DFT (r2SCAN) gives PtBi2 (space group P31m) an energy width of the hyperbolic regime of 0.00 eV, a chroma of 2, a color coordinate L* of 84, an a* of -1, a b* component in CIE L*a*b* color space of 1 and a minimum plasma energy over polarizations of 3.00 eV.

DFT (r2SCAN) gives B2 FeCo (space group Pm-3m) an energy width of the hyperbolic regime of 0.00 eV, a chroma of 2, a color coordinate L* of 76, an a* of 2, a b* component in CIE L*a*b* color space of 1 and a minimum plasma energy over polarizations of 7.16 eV.

DFT (r2SCAN) predicts that LaMg12 (space group I4/mmm) has an energy width of the hyperbolic regime of 0.00 eV, a chroma of 3, a color coordinate L* of 90, an a* of 3, a b* component in CIE L*a*b* color space of 0.0 and a minimum plasma energy over polarizations of 3.40 eV.

r2SCAN+rVV10 predicts that HgSn2Bi2 (space group I4/mmm) has an energy width of the hyperbolic regime of 0.00 eV, a chroma of 4, a color coordinate L* of 76, an a* of -1, a b* component in CIE L*a*b* color space of -3 and a minimum plasma energy over polarizations of 3.18 eV.

DFT (r2SCAN) predicts that Zr5Sn3B (space group P63/mcm) has an energy width of the hyperbolic regime of 0.00 eV, a chroma of 4, a color coordinate L* of 77, an a* of -3, a b* component in CIE L*a*b* color space of 3 and a minimum plasma energy over polarizations of 1.90 eV.

r2SCAN+rVV10 gives Hg5Se4S (space group R3m) an energy width of the hyperbolic regime of 0.00 eV, a chroma of 4, a color coordinate L* of 64, an a* of -4, a b* component in CIE L*a*b* color space of 1 and an α_sol (flat surface) of 70 %.

DFT (r2SCAN) predicts that B2 PdCu has an energy width of the hyperbolic regime of 0.00 eV, a chroma of 3, a color coordinate L* of 82, an a* of 1, a b* component in CIE L*a*b* color space of 3 and a minimum plasma energy over polarizations of 6.04 eV.

DFT (r2SCAN) gives Ca4Au5Ge3 (space group Cm) an energy width of the hyperbolic regime of 0.03 eV, a chroma of 7, a color coordinate L* of 77, an a* of -2, a b* component in CIE L*a*b* color space of 7 and a minimum plasma energy over polarizations of 1.56 eV.

DFT (r2SCAN) predicts that PrTc4Si2 (space group Cmmm) has an energy width of the hyperbolic regime of 0.00 eV, a chroma of 5, a color coordinate L* of 77, an a* of 1, a b* component in CIE L*a*b* color space of -4 and a minimum plasma energy over polarizations of 1.93 eV.

r2SCAN+rVV10 gives Sc2AgSi2 (space group P4/mbm) an energy width of the hyperbolic regime of 0.00 eV, a chroma of 1, a color coordinate L* of 75, an a* of 0.00, a b* component in CIE L*a*b* color space of 1 and a minimum plasma energy over polarizations of 3.52 eV.

r2SCAN+D4 predicts that BiSc3Te2 (space group R-3m) has an energy width of the hyperbolic regime of 0.00 eV, a chroma of 8, a color coordinate L* of 61, an a* of 6, a b* component in CIE L*a*b* color space of -5 and a minimum plasma energy over polarizations of 2.86 eV.

DFT (r2SCAN) predicts that Y2Mo2Si2C (space group C2/m) has an energy width of the hyperbolic regime of 0.00 eV, a chroma of 3, a color coordinate L* of 76, an a* of -2, a b* component in CIE L*a*b* color space of 2 and a minimum plasma energy over polarizations of 2.06 eV.

DFT (r2SCAN) predicts that Ba4Sn2Bi5 (space group I4/mmm) has an energy width of the hyperbolic regime of 2.24 eV, a chroma of 10, a color coordinate L* of 83, an a* of 2, a b* component in CIE L*a*b* color space of 10 and a minimum plasma energy over polarizations of 0.22 eV.

DFT (r2SCAN) gives Fe5CoGa2 (space group Pbam) an energy width of the hyperbolic regime of 0.00 eV, a chroma of 4, a color coordinate L* of 83, an a* of 1, a b* component in CIE L*a*b* color space of 4 and a minimum plasma energy over polarizations of 3.98 eV.

DFT (r2SCAN) predicts that TmTaC2 (space group R-3m) has an energy width of the hyperbolic regime of 0.00 eV, a chroma of 3, a color coordinate L* of 74, an a* of -1, a b* component in CIE L*a*b* color space of 3 and a minimum plasma energy over polarizations of 3.44 eV.

r2SCAN+rVV10 gives Ca2InN (space group Cmcm) an energy width of the hyperbolic regime of 1.19 eV, a chroma of 4, a color coordinate L* of 72, an a* of 3, a b* component in CIE L*a*b* color space of 3 and a minimum plasma energy over polarizations of 0.55 eV.

r2SCAN+rVV10 predicts that ZrTi2Bi (space group Cmcm) has an energy width of the hyperbolic regime of 0.00 eV, a chroma of 3, a color coordinate L* of 77.2, an a* of 1, a b* component in CIE L*a*b* color space of 3 and a minimum plasma energy over polarizations of 1.63 eV.

DFT (r2SCAN) gives rhombohedral molybdenum diboride an energy width of the hyperbolic regime of 0.00 eV, a chroma of 4, a color coordinate L* of 74, an a* of 0.00, a b* component in CIE L*a*b* color space of 4.1 and a minimum plasma energy over polarizations of 5.58 eV.

r2SCAN+rVV10 predicts that Bi8Se9 (space group R-3m) has an energy width of the hyperbolic regime of 0.00 eV, a chroma of 9, a color coordinate L* of 77, an a* of -1, a b* component in CIE L*a*b* color space of -8 and an α_sol (flat surface) of 51 %.

DFT (r2SCAN) gives Sr2Ga3Sn (space group P6/mmm) an energy width of the hyperbolic regime of 0.00 eV, a chroma of 11, a color coordinate L* of 76.9, an a* of -4, a b* component in CIE L*a*b* color space of 10 and a minimum plasma energy over polarizations of 2.61 eV.

r2SCAN+rVV10 gives InTe5 (space group Cm) an energy width of the hyperbolic regime of 0.00 eV, a chroma of 2, a color coordinate L* of 90.3, an a* of 0.00, a b* component in CIE L*a*b* color space of -1 and a minimum plasma energy over polarizations of 3.96 eV.

DFT (r2SCAN) predicts that Li2PtIn (space group F-43m) has an energy width of the hyperbolic regime of 0.00 eV, a chroma of 21, a color coordinate L* of 90, an a* of -4, a b* component in CIE L*a*b* color space of 20 and a minimum plasma energy over polarizations of 7.26 eV.

r2SCAN+rVV10 gives ZrCu4In (space group F-43m) an energy width of the hyperbolic regime of 0.00 eV, a chroma of 10, a color coordinate L* of 86.6, an a* of -1, a b* component in CIE L*a*b* color space of 10 and a minimum plasma energy over polarizations of 3.82 eV.

DFT (r2SCAN) predicts that Fe2Ni3 (space group I4/mmm) has an energy width of the hyperbolic regime of 0.00 eV, a chroma of 5, a color coordinate L* of 84, an a* of -4, a b* component in CIE L*a*b* color space of 3 and a minimum plasma energy over polarizations of 6.03 eV.

DFT (r2SCAN) predicts that Na2ZnIn3 (space group Cm) has an energy width of the hyperbolic regime of 0.00 eV, a chroma of 7, a color coordinate L* of 81.5, an a* of 0.00, a b* component in CIE L*a*b* color space of -7 and a minimum plasma energy over polarizations of 3.95 eV.

DFT (r2SCAN) gives Mg2ZrIn4 (space group I4/mmm) an energy width of the hyperbolic regime of 0.00 eV, a chroma of 1, a color coordinate L* of 83, an a* of 1, a b* component in CIE L*a*b* color space of 0.0 and a minimum plasma energy over polarizations of 4.97 eV.

DFT (r2SCAN) predicts that AlB2-type yttrium disilicide has an energy width of the hyperbolic regime of 0.00 eV, a chroma of 4, a color coordinate L* of 87, an a* of 0.00, a b* component in CIE L*a*b* color space of 4 and a minimum plasma energy over polarizations of 5.33 eV.

DFT (r2SCAN) predicts that La3SnN (space group Pm-3m) has an energy width of the hyperbolic regime of 0.00 eV, a chroma of 3, a color coordinate L* of 72, an a* of -3, a b* component in CIE L*a*b* color space of 1 and a minimum plasma energy over polarizations of 4.13 eV.

DFT (r2SCAN) predicts that Co3Sn4 (space group C2/m) has an energy width of the hyperbolic regime of 0.00 eV, a chroma of 1, a color coordinate L* of 76, an a* of 1, a b* component in CIE L*a*b* color space of -1 and a minimum plasma energy over polarizations of 1.84 eV.

DFT (r2SCAN) predicts that DyAl2Ge2 (space group P-3m1) has an energy width of the hyperbolic regime of 0.57 eV, a chroma of 2, a color coordinate L* of 72, an a* of 0.00, a b* component in CIE L*a*b* color space of -2 and a minimum plasma energy over polarizations of 1.83 eV.

DFT (r2SCAN) predicts that Tb2Mg (space group I4/mmm) has an energy width of the hyperbolic regime of 0.00 eV, a chroma of 4, a color coordinate L* of 80, an a* of -1, a b* component in CIE L*a*b* color space of -4 and a minimum plasma energy over polarizations of 2.55 eV.

DFT (r2SCAN) gives Sc5Pt2Bi (space group I4/mcm) an energy width of the hyperbolic regime of 0.00 eV, a chroma of 10.8, a color coordinate L* of 69, an a* of 10, a b* component in CIE L*a*b* color space of -3 and a minimum plasma energy over polarizations of 1.68 eV.